Computed values

excess K atom in non-crystalline Ti37Al27C36, seeded in the largest open-volume sites and relaxed, site-averaged
functional: DFT (r2SCAN)
remark: a learned potential made the glass
magnetic moment of K (at the easiest hop's saddle): 0.0 μB
distance from K to its nearest atom (at the easiest hop's saddle): 2.68 Å